Q: What does r²SCAN give for CdBe3Te4 (space group P-43m)?
A: The ΔH$_{f}$ is -0.42 eV atom⁻¹.

Task: estimate the r2SCAN+rVV10 result for CuGa3P2Se2 (space group P-4m2).
Answer: ΔH$_{f}$ -0.53 eV atom⁻¹

Q: What does r2SCAN+U give for monoclinic Cr$_{2}$P$_{2}$O$_{7}$ (space group C2/m, No. 12)?
A: The ΔH$_{f}$ is -2.33 eV atom⁻¹.

Q: What does r²SCAN give for tetragonal ZrAl$_{2}$Si (space group I-4m2, No. 119)?
A: The ΔH$_{f}$ is -0.46 eV atom⁻¹.

Task: estimate the r2SCAN+rVV10 result for hexagonal FeTa$_{4}$S$_{8}$ (space group P6$_{3}$/mmc, No. 194).
Answer: ΔH$_{f}$ -1.20 eV atom⁻¹

Q: What does r2SCAN+rVV10 give for monoclinic LaY$_{3}$S$_{6}$ (space group P2$_{1}$/m, No. 11)?
A: The ΔH$_{f}$ is -2.47 eV atom⁻¹.

Task: estimate the r2SCAN+rVV10 result for rhombohedral ordered MgTe$_{0.25}$Se$_{0.5}$S$_{0.25}$ (space group R-3m, No. 166).
Answer: ΔH$_{f}$ -1.36 eV atom⁻¹

Q: What does r²SCAN give for hexagonal DyNiZn (space group P-62m, No. 189)?
A: The ΔH$_{f}$ is -0.46 eV atom⁻¹.